DFT results

* clean TiN(100), surface Ti atom (bonded to H and 5 N; 0.1 Å below the adsorbate-free surface's top heavy atom; one of 4 alike) beside reacted trisilylamine (rearranged), adsorbed at an areal density of 0.86/nm²: PBEsol ΔSCF on r2SCAN+rVV10 geometries (remark: its lab check passed, but had no case like this; other products may be lower) ΔEB(Ti 2p3/2) relative to the substrate line -0.05 eV
* bare C54-phase TiSi2(001), surface Ti atom (bonded to 8 Si, and to Cl of the adsorbate; level with the adsorbate-free surface's top heavy atom; one of 2 alike) beside intact adsorbed SiHCl3, adsorbed at an areal density of 0.64/nm²: r2SCAN ΔSCF on r2SCAN+rVV10 geometries (remark: its lab check passed, but had no case like this; the thin slab distorts; the surface is metastable, as it has a lower form; at best metastable, as a reacted form is lower) ΔEB(Ti 2p3/2) relative to the substrate line 0.50 eV, initial-state contribution to the Ti 2p3/2 core-level shift relative to the substrate peak 0.87 eV, screening component of the substrate-referenced titanium 2p3/2 binding-energy shift -0.37 eV
* amorphous InGaZnO4 with 6.9 OH groups/nm², Ti atom (in Cl3Ti; bonded to 3 Cl, and to 2 O of the surface) of the adsorbed product of the step O-H* + TiCl4 → O-TiCl3* + HCl, adsorbed at an areal density of 0.86/nm²: PBEsol ΔSCF on r2SCAN+rVV10 geometries (remark: not checked against measurements; one small patch, and a learned potential made the glass; the surface is metastable, as it has a lower form; the product may have lower forms; less sure, as electrons probably drifted into a level that the hole pulls down; less sure for a transition metal in a compound) Ti 2p3/2 core-level shift with respect to Ti bound to 4 Cl atoms in gaseous TiCl4 -2.33 eV
* clean (101)-oriented anatase-type TiO2 surface, surface Ti atom (bonded to 5 O, and to N of the adsorbate; 0.8 Å below the adsorbate-free surface's top heavy atom; one of 2 alike) beside the adsorbed product of the step Hf(NMe2)4 → Hf(NMe2)3* + NMe2*, adsorbed at an areal density of 0.86/nm²: r2SCAN ΔSCF on r2SCAN+rVV10 geometries (remark: its lab check passed, but had no case like this; the product may have lower forms; less sure, as electrons probably drifted into a level that the hole pulls down; less sure for a transition metal in a compound) ΔEB(Ti 2p3/2) relative to the substrate line -0.31 eV, screening component of the substrate-referenced titanium 2p3/2 binding-energy shift -0.17 eV
* uncovered (110) face of molybdenum, Ti atom (in C6H18N3Ti; bonded to 3 N, and to 2 Mo of the surface) of the adsorbed product of the step Ti(NMe2)4 → Ti(NMe2)3* + NMe2*, adsorbed at an areal density of 0.89/nm²: PBEsol ΔSCF on r2SCAN+rVV10 geometries (remark: not checked against measurements; the product may have lower forms; less sure for a transition metal in a compound) core-level Ti 2p3/2 binding-energy shift (relative to Ti bonded to 4 N in gaseous Ti(NMe2)4, after adding the adsorbate-free surface's work function) -1.21 eV
* amorphous SiO2 with 4.1 OH per nm², Ti atom (bonded to 4 F, and to 2 O of the surface) of intact adsorbed TiF4, coverage 0.69 per nm²: PBEsol ΔSCF on r2SCAN+rVV10 geometries (remark: not checked against measurements; one small patch, and a learned potential made the glass; the surface is metastable, as it has a lower form; less sure, as electrons probably drifted into a level that the hole pulls down; less sure for a transition metal in a compound) Ti 2p3/2 core-level shift with respect to Ti bound to 4 F atoms in gaseous TiF4 -1.94 eV
* amorphous Si3N4 (NH2: 4.3 nm⁻², NH: 4.3 nm⁻²), Ti atom (bonded to 4 N, and to N of the surface) of intact adsorbed Ti(NMe2)4, adsorbed at an areal density of 0.86/nm²: HSE06 ΔSCF on r2SCAN+rVV10 geometries (remark: not checked against measurements; one small patch, and a learned potential made the glass; the surface is metastable, as it has a lower form; partly dissociated, with a bond stretched by over 18%; a bond of the surface opens; less sure, as electrons probably drifted into a level that the hole pulls down; less sure for a transition metal in a compound) core-level Ti 2p3/2 binding-energy shift (relative to Ti bonded to 4 N in gaseous Ti(NMe2)4) -0.18 eV
* α-Al2O3 (0001) (hydroxylated, bridging OH: 15.3 nm⁻²), Ti atom (in Cl2Ti; bonded to 2 Cl, and to 3 O of the surface) of the adsorbed product of the step O-H* + O-TiCl3* → (O)2TiCl2* + HCl (earlier: TiCl4 binds at O-H and loses Cl as HCl), adsorbed at an areal density of 0.73/nm²: PBEsol ΔSCF on r2SCAN+rVV10 geometries (remark: not checked against measurements; the product may have lower forms; less sure, as electrons probably drifted into a level that the hole pulls down; less sure for a transition metal in a compound) Ti 2p3/2 core-level shift with respect to Ti bound to 4 Cl atoms in gaseous TiCl4 -3.43 eV
* bare Ir(111), Ti atom (in I2Ti; bonded to 2 I, and to 4 Ir of the surface) of reacted TiI4 (split into I2Ti (on Ir) and 2 × I (on Ir)), coverage 0.98 per nm²: RPBE ΔSCF on r2SCAN+rVV10 geometries (remark: not checked against measurements; other products may be lower; less sure for a transition metal in a compound) core-level Ti 2p3/2 binding-energy shift (relative to Ti bonded to 4 I in gaseous titanium tetraiodide, after adding the adsorbate-free surface's work function) -3.07 eV
* uncovered (111) face of copper, Ti atom (in C6H18N3Ti; bonded to 3 N, and to 3 Cu of the surface) of the adsorbed product of the step Ti(NMe2)4 → Ti(NMe2)3* + NMe2*, adsorbed at an areal density of 1.14/nm²: PBEsol ΔSCF on r2SCAN+rVV10 geometries (remark: not checked against measurements; the product may have lower forms; less sure for a transition metal in a compound) core-level Ti 2p3/2 binding-energy shift (relative to Ti bonded to 4 N in gaseous Ti(NMe2)4, after adding the adsorbate-free surface's work function) -0.28 eV
* clean RuAl(110), Ti atom (bonded to 4 I, and to 2 Ru and 2 Al of the surface) of intact adsorbed TiI4, adsorbed at an areal density of 1.00/nm²: PBEsol ΔSCF on r2SCAN+rVV10 geometries (remark: not checked against measurements; partly dissociated, with a bond stretched by over 18%; at best metastable, as a reacted form is lower; less sure for a transition metal in a compound) core-level Ti 2p3/2 binding-energy shift (relative to Ti bonded to 4 I in gaseous titanium tetraiodide, after adding the adsorbate-free surface's work function) -3.68 eV
* Ru(0001) with one hcp-bound O atom per four top-layer Ru atoms (2×2 periodicity), Ti atom (bonded to 4 Cl, and to O and Ru of the surface) of intact adsorbed TiCl4, adsorbed at an areal density of 0.99/nm²: RPBE ΔSCF on r2SCAN+rVV10 geometries (remark: not checked against measurements; partly dissociated, with a bond stretched by over 18%; at best metastable, as a reacted form is lower; a bond of the surface opens; less sure for a transition metal in a compound) XPS chemical shift of Ti 2p3/2 vs. Ti bonded to 4 Cl in TiCl4(g) (adsorbate-free surface work function added) -4.24 eV